Simulation summary

- MnRhIrGe (P4/nmm): DFT-r2SCAN (remark: the magnetic order is undecided) magnetic moment 1.25 μB/atom
- LiLu5Ti2O12 (P-1): r2SCANh magnetic moment 0.00 μB/atom
- Na₂ZrF₆ (No. 162): r2SCAN0 magnetic moment 0.00 μB/atom
- P₂O₂F₄ (No. 9): r2SCAN+D4 magnetic moment 0.00 μB/atom
- OH2SeCl4 (P1): r2SCAN+D4 magnetic moment 0.00 μB/atom
- NaRu₃IrO₈ (No. 8): DFT-r2SCAN magnetic moment 0.00 μB/atom
- Bi4O5Se (C2/c): r2SCAN+rVV10 magnetic moment 0.00 μB/atom
- CuCl₂ (No. 14): r2SCAN+rVV10 magnetic moment 0.00 μB/atom